DFT results

Crystal	Space group	Method	Result
Ba2ZnSi3	Fmmm	r2SCAN	volume 25.8 Å³ per atom
TbO(OH)	P21/m	r2SCAN	mean electron mass 0.47 electron masses
La3Mg2Ag3In	Amm2	r2SCAN	mean Bader basin volume (La) 25.8 Å³; mean Bader basin volume (Mg) 10.7 Å³; mean Bader basin volume (Ag) 35.1 Å³; mean Bader basin volume (In) 30.4 Å³
BiLa$_{4}$PS$_{2}$	P2/m	r2SCAN+rVV10	bulk modulus 73 GPa
Co$_{3}$NbP$_{4}$O$_{16}$	Pm	r2SCAN+U	energy above hull 75 meV/atom; density 3.78 g/cm³
Rh2InGa	P4/mmm	r2SCAN	plasma frequency 4.83 eV; rms Fermi velocity 6.45 ×10⁵ m/s; resistivity times mean free path 15.1 ×10⁻¹⁶ Ω m²; lowest plasma frequency 4.39 eV; highest plasma frequency 5.59 eV; resistivity times mean free path along best axis 10.1 ×10⁻¹⁶ Ω m²
Ni$_{3}$Mo$_{2}$Ge	P6$_{3}$/mmc	r2SCAN	electrons per atom (filled shells, Ge 4p) 3.1; band centre from the Fermi level (filled shells, Ge 4p) -4.62 eV
Ca2PdPt2	Immm	r2SCAN	elastic constant (C44) 24.5 GPa; elastic constant (C55) 17.9 GPa; elastic constant (C66) 44.4 GPa